Computed values

Within Stillinger-Weber (force field), HgZn$_{3}$S$_{3}$Se (R3m, no. 160) is found to have a c$_{44}$ of 29.85 GPa, a Hill-averaged Poisson ratio of 0.332, a v$_{L}$ (polycrystal) of 4.897 km s⁻¹, a polycrystalline shear wave velocity of 2.455 km s⁻¹ and a Debye temperature Θ$_{D}$ from the average sound velocity of 292.9 K. LiCu$_{2}$SbS$_{4}$ (I$\bar{4}$2m, no. 121) was studied in SevenNet-0 (machine-learned potential), where its c$_{44}$ equals 17.86 GPa, its Hill-averaged Poisson ratio equals 0.363, its v$_{L}$ (polycrystal) equals 4.177 km s⁻¹, its polycrystalline shear wave velocity equals 1.939 km s⁻¹ and its Debye temperature Θ$_{D}$ from the average sound velocity equals 237.8 K.